Formula  Symmetry  Theory  Energy gap from the r2SCAN meta-GGA with spin-orbit interaction [eV]
Cs2NiSb2  Cmcm, orthorhombic  r2SCAN with spin-orbit coupling  0.68